Computed values

compound, symmetry, case, method, remark, result, lab value
Ta2CrC3 (tantalum chromium carbide), Immm, -, PBEsol, -, longest Ta–neighbour distance in the first coordination sphere 2.229 angstrom, -
Re-Zn compound ReZn, Pm-3m, -, PW91, -, cell volume per atom 14.0 Å3/atom, -
Li2TaNbO6 (lithium tantalum niobium oxide), R3, ε_biax = +2.4% in the (0001) plane, GW (G₀W₀@PBE), -, calculated band gap Eg 5.07 eV, -
antimony telluride, -, 2D form, PBE+D3(BJ), -, electron effective mass m* 0.11 m_0, -
CdNiO2, Pmmm, -, LAK, -, highest spin moment of any atom 1.643 Bohr magnetons, -
ordered Mg0.5Zn0.5Se, P6_3mc, "P3m1 site ordering, fraction of unlike pairs = 50%", PBE, -, relative energy taking the P3m1 atomic ordering with 25% unlike-species pairs as zero 4.075 meV/atom, -
SnSi2C3, Cm, -0.75% biaxial strain in the (001) plane, PET-OMat-S (machine-learned potential), -, "total energy per atom referenced to zero strain 1.883 meV/atom; average in-plane normal stress (+ tensile, − compressive) -3.296 GPa", -
Ru-Co-Al compound RuCoAl, I4mm, -, PBE, -, DOS near EF (about ±0.2 eV) 0.741 states/eV per atom; average band velocity magnitude at EF 2.992 10⁵ m/s; spin polarization near the Fermi level 12.17 %; highest spin moment of any atom 1.426 Bohr magnetons, -
ThCr2Si2-type Ni2KSe2, -, -, PBE, -, formation energy from the elements -0.52 eV atom⁻¹, -
CdZnSSe, P3m1, ε_biax = -0.75% in the (0001) plane, PET-MAD-S 1.6 (machine-learned potential), -, cell volume per atom 23.8 Å3/atom, -
InBSF4, F-43m, -, PBEsol, doubtful, DOS near EF (about ±0.2 eV) 0.073 states/eV per atom, -
YSc2Al2N5 (yttrium scandium aluminum nitride), R3m, "R3m site ordering, fraction of unlike pairs = 10%", PBEsol, -, cell volume per atom 10.6 Å3/atom, -
Ge2N2O, Cmc2_1, ε_biax = -3% in the (010) plane, revPBE+D3(BJ), -, "total energy per atom referenced to zero strain 16.29 meV/atom; average in-plane normal stress (+ tensile, − compressive) -6.729 GPa", -
Co-Pt-Ni compound CoPt2Ni3, Cm, ε_biax = +0.8% in the (100) plane, PBEsol, -, cell parameter a 10.96 angstrom; b-axis lattice constant 2.656 angstrom; c-axis length 5.183 angstrom; D_calc 14.11 g/cc; average nearest-neighbor distance ⟨dNN⟩ 2.524 angstrom; distance from platinum to the closest atom in its first coordination shell 2.524 angstrom, -
Lu2Ga2AlN5 (lutetium gallium aluminum nitride), I4mm, -, MACE-MPA-0 (machine-learned potential), without LO-TO splitting, highest optical phonon frequency at Γ 802 cm⁻¹, -
cobalt aluminide, P-6m2, -, PBEsol, -, formation energy from the elements -0.33 eV atom⁻¹, "CoAl (ξ): formation enthalpy -110 kJ/mol, or -0.572 eV/atom"